Calculated properties

SnNiLuLi (space group F-43m), (001) biaxial strain, ε = -1% by HSE06 -> volume 16.5 Å³/atom
Tl2BaSn2Te4 (space group C2/m) by optB88-vdW -> calculated smallest direct gap 0.865 eV
SnCdSe2 (space group P63mc) by rVV10 -> formation energy -0.33 eV/atom
Sc2PBi (space group P6_3/mmc), (11-20) biaxial strain, ε = +1% by HSE06 -> volume 22.8 Å³/atom
Ga2ZnSiAs4 (space group I-42m), (100) biaxial strain, ε = +2% by PBEsol (remark: without LO-TO splitting) -> highest zone-center phonon 368 cm-1
Ca2OS (space group R-3m) by HSE06 -> calculated smallest direct gap 4.182 eV
SnHfS2Se2 (space group C2/m) by r2SCAN (remark: doubtful: the gap is so narrow that the bands may be crossed or inverted) -> calculated band gap 0.14 eV
Ge3Pb3C2 (space group Pmm2) by HSE06 -> formation energy 0.60 eV/atom
Hf2InN (space group P63/mmc) by PET-MAD-S 1.6 (machine-learned potential) (remark: without LO-TO splitting) -> highest zone-center phonon 525 cm-1
ZnFe2CrN (space group P4/mmm) by PBEsol+DMFT -> calculated band gap 0.00 eV
VZrTiSe6 (space group R3), lattice parameters set to TiZrSnSe6 values by HSE06 -> calculated band gap 0.00 eV
zinc metastannate (space group C2/m) by r2SCAN (remark: doubtful: it includes the strain energy of another functional's geometry) -> formation energy -1.69 eV/atom
Rh2Mg (space group Fd-3m) by PBEsol -> lowest optical phonon at the zone centre (negative if imaginary) -37.98 cm⁻¹
CuAg5 (space group P4/mmm) by TM -> density of states within about 0.2 eV of the Fermi level 0.278 states/eV per atom
MoGe (space group P2_13) by HSE06 -> volume 15.1 Å³/atom
MgCdC2N4 (space group R-3m), 2 + 2 superlattice by PET-OMat-S (machine-learned potential) -> formation energy -0.34 eV/atom
GaYO2Se (space group P4mm) by PBEsol -> volume 16.2 Å³/atom
BaRaCaSeO6 (space group F-43m) by vdW-DF2 -> Poisson's ratio (Hill average) 0.242, longitudinal speed of sound in a polycrystal 5.386 km/s, transverse speed of sound in a polycrystal 3.140 km/s, elastic Debye temperature 417.0 K
rock-salt HfC (space group Fm-3m) by PBEsol -> volume 12.2 Å³/atom
GaSbS2 (space group P2/c) by r2SCAN -> volume 21.8 Å³/atom
CoBa2Si (space group R3m) by HSE06 -> lowest optical phonon at the zone centre (negative if imaginary) -60.59 cm⁻¹
AlB3P4 (space group Cm), (010) biaxial strain, ε = +1.6% by CHGNet 0.3.0 (machine-learned potential) -> energy relative to the unstrained cell 3.504 meV/atom, mean in-plane stress, positive in tension 2.707 GPa
Ruddlesden-Popper barium orthostannate, +1% strain along the [001] axis, no transverse cell relaxation by HSE06 -> calculated smallest direct gap 4.684 eV, energy relative to the unstrained cell 0.798 meV/atom, uniaxial stress, positive in tension 1.770 GPa
Ga2Ti6O (space group Fm-3m) by LDA -> shear modulus (Hill average) 58.37 GPa, Young's modulus (Hill average) 156.1 GPa, elastic constant C11 195.1 GPa, elastic constant C12 142.1 GPa, elastic constant C44 98.23 GPa, Poisson's ratio (Hill average) 0.337